Simulation summary

elemental tantalum (Im-3m, cubic), iron substitutional
functional: RPBE on r²SCAN geometries
remark: not checked against measurements
Fe defect formation energy (reference: elemental bulk Fe): 0.11 eV

Ta<sub>4</sub>N<sub>5</sub> (I4/m, tetragonal), oxygen trapped by the nitrogen vacancy, most favorable of the nonequivalent N sites, O surrounded by 5 Ta and 1 N, counting the cost of creating the vacancy, chemical potentials of O from gaseous O<sub>2</sub> and of N from its elemental phase
functional: RPBE on rescaled r²SCAN geometries
remark: not checked against measurements
E<sub>sol</sub> (no ZPE): -1.32 eV
dissolution energy with r2SCAN zero-point correction: -1.30 eV

hafnium(III) nitride (Fm-3m, cubic), interstitial vanadium atom
functional: optB86b-vdW on r²SCAN geometries
remark: not checked against measurements
V defect formation energy (reference: elemental bulk V): 8.38 eV

amorphous Ta<sub>50</sub>C<sub>25</sub>N<sub>25</sub> with one added Bi atom, initially placed in the largest voids and relaxed, averaged over sites
functional: DFT (r2SCAN)
remark: not checked against measurements; a learned potential made the glass; an estimate, as the glass settled further at some sites
solution energy with respect to elemental bulk Bi: 2.95 eV

an extra W atom in hydrogenated amorphous silicon nitride (SiN:H) with 20% H, charge +4, Fermi level at mid-gap, mean over cells' lowest sites
functional: HSE06 on r²SCAN geometries
remark: not checked against measurements; the glass is a bond-switching model; the guest binds to a flaw of the glass in some cells
E<sub>sol</sub> (ref. free W atom): 0.40 eV

Ti2N (P42/mnm), interstitial In
functional: optB86b-vdW on r²SCAN geometries
remark: not checked against measurements; a lower, disordered structure isn't counted
In defect formation energy (reference: elemental bulk In): 6.37 eV

Ta2AlC (P63/mmc), Pt on Ta's site
functional: RPBE on r²SCAN geometries
remark: not checked against measurements
heat of solution of platinum (references: bulk Pt and bulk Ta): 1.67 eV

titanium disilicide (Cmcm, orthorhombic), magnesium-for-silicon substitution, most stable of the symmetry-inequivalent sites, chemical-potential limits from the pure elements or the onset of spontaneous vacancies, other compounds neglected
functional: optB86b-vdW on r²SCAN geometries
remark: not checked against measurements
solution energy of Mg under Ti-rich conditions, relative to bulk Mg: -0.11 eV
solution energy of Mg under Si-rich conditions, relative to bulk Mg: 0.74 eV

tantalum diboride (P6/mmm, hexagonal), cadmium-for-tantalum substitution
functional: optB86b-vdW on r²SCAN geometries
remark: not checked against measurements
heat of solution of cadmium (references: bulk Cd and bulk Ta): 4.40 eV

an extra Y atom in silicon-rich hydrogenated amorphous silicon nitride (SiN:H) with 13% H, charge +3, Fermi level at mid-gap, mean over cells' lowest sites
functional: HSE06 on r²SCAN geometries
remark: not checked against measurements; the glass is a bond-switching model
E<sub>sol</sub> (ref. free Y atom): -2.87 eV

tantalum disilicide (P6<sub>2</sub>22, hexagonal), yttrium-for-silicon substitution, rich limits from the elemental reference phases or the onset of spontaneous vacancy formation, neglecting secondary compound phases
functional: RPBE on r²SCAN geometries
remark: not checked against measurements
solution energy of Y under Ta-rich conditions, relative to bulk Y: 2.34 eV
solution energy of Y under Si-rich conditions, relative to bulk Y: 3.01 eV

an extra Rh atom in amorphous La2Si2O7, charge +2, Fermi level at mid-gap, mean over cells' lowest sites
functional: r²SCAN+rVV10 on r²SCAN geometries
remark: not checked against measurements; a learned potential made the glass; the glass settled further in some cells
solution energy with respect to elemental bulk Rh: 2.41 eV
E<sub>sol</sub> (ref. free Rh atom): -3.38 eV